With DFT-PBE, we obtain for gallium(III) arsenide (GaAs) a lattice constant a of 5.742 Å, a density of 5.074 g/cm³ and a mean distance to the nearest neighbour of 2.487 Å. In the lab, it shows a = 5.653 Å (zincblende, table headed low temperature) and a density of 5.31 g/cm³ (zincblende, 300 K).